When InGa2AlSb4 (Cm) (at 3 GPa) is calculated with PBEsol, the largest In–ligand distance in the first coordination shell is 2.758 angstrom and the volumetric change is -5.287 %. When CdSnS2 (P4mm) is calculated with LDA, the mean Fermi speed is 4.657 10⁵ m/s. We ran PBEsol on ScBP2 (Amm2) (at 4 GPa) and found that its unit cell dimension a is 16.84 angstrom, its lattice constant b is 5.295 angstrom, its c-axis length is 5.283 angstrom, its crystal density is 3.320 g cm⁻³, its average distance from each atom to its closest neighbor is 2.027 angstrom and its distance from boron to the closest atom in its first coordination shell is 1.826 angstrom. We ran WC on a sheet of CoO2 (+0.8% uniaxial strain in its plane, at right angles to a shortest lattice vector) and found that its magnetization M is 0.33 Bohr magnetons per atom. When CaAgGaSb2 (P3m1) (ε_biax = +1% in the (0001) plane) is calculated with PW91, the density of electronic states g(E) within roughly 0.2 eV on either side of the Fermi level is 0.286 states/eV per atom. We ran PBEsol on T2-phase NaNbO3 (remark: doubtful) and found that its me* is 0.39 mₑ. We ran PBEsol+D3(BJ) on Zn2SeTe (R3m) (+1.5% biaxial strain in the (0001) plane) and found that its minimum optical phonon frequency ω_min at the Γ point (imaginary modes negative) is 43.41 cm⁻¹. When In3PAs2 (P3m1) is calculated with PBE (remark: doubtful: it includes the strain energy of another functional's geometry), the formation energy per atom is -0.23 eV/atom.